compound  space group  case  functional  remark  directionally averaged hole effective mass (harmonic mean) [mₑ]
CH4N2O  P21212  -  vdW-DF3-opt2  -  2.871
ordered Cd0.75Mg0.25S0.5Se0.5  #166  -  N12  -  0.537
Al4Se4TeS  Pmm2  +1.5% biaxial strain in the (100) plane  mBJ  -  1.964
Na2SiAsP  #46  -  mTASK  -  1.262
Sr2CrF6  #64  -  DFT (PBEsol)  doubtful  8.126
ordered Mg0.4Cd0.2Zn0.4S  #119  -  LMBJ  -  1.198
delafossite AgAlO2  R-3m  +0.75% uniaxial strain along [11-20]  HLE16  doubtful  1.863
CaPb2Te3  #71  -  r2SCAN meta-GGA  -  0.183